Calculated properties

As dangling bond backed by one each of Al, Ga and In, with an Br atom added, near the interface of Al2O3 on As-terminated In0.5Ga0.5As(001), 0.8 Å into the In0.5Ga0.5As from interface 2, the lower As-terminated (001) face of In0.5Ga0.5As against Al2O3
functional: HISS
remark: one site in one model; one charge is only metastable; a lower structure may be missing; the passivant also bonds to other atoms; the passivant doesn't stay bonded at the defect; the defect moves or rebonds away from this site; a nearby site is lower; a lower state of another sort isn't counted; the same calculation in HSE06 missed its lab check
ε(0/-1) − E_VBM, In0.5Ga0.5As: -0.56 eV

Si, interstitial vanadium neighboring substitutional Au, net spin 2 μB at charge +2 and 1 μB at charge +1
functional: HSE06 hybrid DFT
remark: may be a broken-symmetry spin state
charge-state transition level (2+/+) referenced to the VBM: 0.09 eV
charge-state transition level (2+/+) under the CBM: 1.05 eV

reaction of adsorbed cyclo[C(CH3)(O)CHCHCHCH] with adsorbed O to adsorbed cyclo[C(CH3)(O)CHCCHCH] and OH on Rh(100)
functional: RPBE//rev-vdW-DF2
activation energy Ea (reference: reactants adsorbed separately): 1.53 eV

(44-83) twinning boundary in the WC-type phase of TaN
functional: r2SCAN + Landauer transport
remark: this method missed its lab check on pure metals' clean boundaries; a lower structure may exist; sensitive to the cell, as the crystal has few channels
RA_↑: 108 fΩ m²
spin-down RA product: 196 fΩ m²

reaction Al(Me-amd)I2* → Al(Me-amd)I* + I* on Al/Cu-terminated θ-CuAl2(101), Me-amd: N,N'-dimethylacetamidinate
functional: RPBE//rev-vdW-DF2
remark: the saddle has no imaginary mode on a rigid slab
intrinsic activation energy of the surface step, from the adsorbed reactant: 0.06 eV
ETS relative to the gas-phase reactant: -0.02 eV

interstitial C near the interface of SiO2 on 4H-SiC(11-20), 2.5 Å into the amorphous SiO2 from interface 2, bonded to 2 O + 1 Si at charge +2, bonded to 2 O + 1 Si at charge -2
functional: HSE06 hybrid DFT
remark: one site in one model; includes a wider rearrangement of the stack; the defect moves or rebonds away from this site; this method missed its lab check; includes rebonding
E_opt(+1 → 0) above EV of 4H-SiC: 1.91 eV
structural relaxation energy after vertical charging, q = +1 to q = 0: 1.01 eV
configuration coordinate displacement ΔQ for the +1/0 transition: 14.8 amu^½ Å

a regular Si-O bond near the interface of SiO2 on Si(001), 0.7 Å into the amorphous SiO2 from interface 1, total charge 0, reaction: among the atoms of Si-O + HCl, a step that breaks Cl-H and forms Si-Cl and O-H
functional: HISS
remark: one path at one site in one model; not checked against measurements
ΔE = E_final − E_initial: 1.56 eV

GaSb (F-43m), Te_Sb at the Sb core of the 30° Shockley partial dislocation, Burgers vector 1/6⟨112⟩, line along ⟨110⟩, glide plane (111), core structure: glide set, with its core atoms paired along the line, one defect per 17.3 Å of line
functional: r2SCAN meta-GGA
remark: this method missed its lab check in Si; includes the potential of a charged line, which depends on the cell
binding energy to the dislocation (positive = attractive) at a Fermi level 0.09 eV above the VBM: 0.19 eV
binding energy to the dislocation (positive = attractive) at a Fermi level 0.36 eV above the VBM: 0.73 eV

an O vacancy near the interface of Hf0.5Zr0.5O2/SiO2 on Si(001), 0.1 Å into the amorphous SiO2 from interface 2, the first interface of SiO2 with Hf0.5Zr0.5O2, at a site bonded to 1 Hf + 1 Si + 1 Zr
functional: HSE06 hybrid DFT
remark: one site in one model; not converged with the cell's size; this method missed its lab check
defect effective U parameter centered on charge state +1: 0.03 eV

missing O atom with N added, near the boundary of amorphous Al2O3 on amorphous InGaZnO4, 1.6 Å into the amorphous InGaZnO4 from interface 2
functional: r2SCAN meta-GGA
remark: one site in one model; one charge is only metastable; the glass itself may hold the carrier; includes a wider rearrangement of the stack; an unsure charge correction; the same calculation in HSE06 missed its lab check
(+4/+3) charge transition level above the VBM of amorphous InGaZnO4: 1.76 eV
(+3/+2) charge transition level above the VBM of amorphous InGaZnO4: 2.17 eV

amorphous InGaZnO4 with 6.9 OH/nm², band of the bend of OH bonded to two Zn (mixed with the twist of SiH2 bonded to two O; one mode per cell) at the reacting site after the step O-H* + O-SiH2(NHtBu)* → (O)2SiH2* + tBuNH2 (earlier: SiH2(NHtBu)2 binds at O-H and loses NHtBu as tBuNH2), 1.2 nm² cell
functional: DFT (PBEsol)
remark: not checked against measurements; one small patch, and a learned potential made the glass; the product may have lower forms
per-cell infrared absorption intensity for light polarized normal to the surface: 4.9 km/mol

amorphous form of Ga2O3, O atom (bonded to 3 Ga; 3.41 Å from the defect) at interstitial H (charge -1; as a hydroxyl; nearest metals Ga at 2.5 Å, Ga at 2.5 Å, Ga at 2.7 Å, Ga at 2.9 Å and Ga at 3.1 Å)
functional: LAK on r2SCAN geometries
remark: such values missed their lab check; a learned potential made the glass; metals trap two of the electrons
C_Q(¹⁷O): 4.91 MHz

F-terminated Ge(100)-(2×1) (one F per dimer atom), etch step (*Ge)2(*GeF)GeF + NH3(g) → (*Ge)2(*GeF)Ge(NH2) + HF(g) (NH3 replacing F), 1.28 nm² cell
functional: r2SCAN+rVV10
barrier ZPE correction (referenced to the adsorbed initial state): -0.12 eV
vibrational zero-point correction to the saddle-point energy relative to the infinitely separated reactants: 0.01 eV
zero-point vibrational energy (ZPVE) correction to the pre-reaction adsorption energy: 0.13 eV
ZPE correction to the reaction energy (separated reactants → separated products): -0.05 eV

α-quartz SiO2(0001) with 9.7 geminal silanols per nm², after adding 2.8 HF per nm², one impact of a neutral 25 eV Ar atom, incident along the normal, aimed at a point 0.1 Å from the highest Si atom, on a line that passes 1.57 Å from H 1.6 Å above the top and 1.78 Å from O 1.6 Å above the top, slab at 0 K, depths below the host's highest atom, negative above it
functional: r2SCAN molecular dynamics
remark: the total energy wasn't well conserved; one trajectory, not a mean
potential energy gained by the system at time 37.1 fs: 9.47 eV
potential energy gained by the system at time 40.1 fs: 9.65 eV
potential energy gained by the system at time 99.8 fs: 13.31 eV
potential energy gained by the system at time 196.9 fs: 9.90 eV
potential energy gained by the system at time 258.3 fs: 8.92 eV
potential energy gained by the system at time 351.9 fs: 7.69 eV

the reaction Al(Me-amd)Cl* → Al(Me-amd)* + Cl* on Al/Cu-terminated η2-CuAl(001) (axes b < c < a), Me-amd: N,N'-dimethylacetamidinate
functional: r2SCAN+rVV10//rev-vdW-DF2
remark: this method puts whole depositions too far uphill
reaction energy with each species adsorbed separately: 0.95 eV

In-Ga-O in the amorphous phase (In:Ga at. ratio 2:1), O atom (bonded to 2 In and 1 Ga; 3.26 Å from the defect) at an O vacancy holding one H (charge -1; as H on metal; the missing O was bonded to 2 In and 2 Ga; nearest metals In at 1.9 Å, Ga at 1.9 Å, Ga at 2.1 Å, In at 2.6 Å and Ga at 3.5 Å)
functional: r2SCAN meta-GGA
remark: such values missed their lab check; a learned potential made the glass; metals trap two of the electrons, and in HSE06 such forms are almost never as stable as charge +1
C_Q(¹⁷O): 5.62 MHz
quadrupolar asymmetry parameter ηQ: 0.23